First-principles data

We ran r²SCAN+rVV10 on SnN2Te2 (C2/m) and found that its calculated band gap with spin-orbit coupling is 0.00 eV.
When tetragonal Ba2InO4 (#139) is calculated with DFT-r2SCAN, the field gradient Vzz (Ba) is -3.58 ×10²¹ V/m², the field gradient's asymmetry (Ba) is 0.00, the quadrupole coupling size (Ba) is 20.4 MHz, the highest NQR line (Ba) is 10.2 MHz, the field gradient Vzz (In) is 0.69 ×10²¹ V/m² and the field gradient's asymmetry (In) is 0.00.
We ran DFT-HSE06 on monoclinic Ca12Co7ScO24 (#5) and found that its sizes of the largest moments within atomic spheres (Co) is 1.84 μB.
We ran r²SCAN+rVV10 shifted to the HSE06 gap on C11H13NO3S (P-1) and found that its onset of direct absorption at 1 per μm is 3.61 eV, its calculated onset above band gap is 0.01 eV, its onset of direct absorption at 10 per μm is 3.66 eV, its direct absorption at 589 nm is 0.00 per μm and its efficiency of an ideal solar cell 0.5 μm thick by direct absorption is 0.9 %.